Simulation summary

TiVRu₄Ni₂ (space group #65) by RPA@r²SCAN -> excess enthalpy over a mechanical mixture of P4/mmm VRu₂Ni and P4/mmm TiRu₂Ni -0.410 meV/atom